{"formula": "3C-SiC", "sg": "F-43m", "case": "Ba on C's site, charge +4", "xc": "PBEsol (partly with r2SCAN force constants) + T-matrix", "remark": "not checked against measurements; the defect's scattering is probably a little low; a weak resonance can come from the cell's size; from a small supercell, whose images affect the defect strongly", "frequency of resonant phonon scattering [THz]": 2.0}
{"formula": "zinc-blende GaAs", "sg": "F-43m, cubic", "case": "P interstitial, charge +1", "xc": "r2SCAN + T-matrix", "remark": "not checked against measurements; the defect's scattering is probably a little low; a weak resonance can come from the cell's size", "frequency of resonant phonon scattering [THz]": 1.2}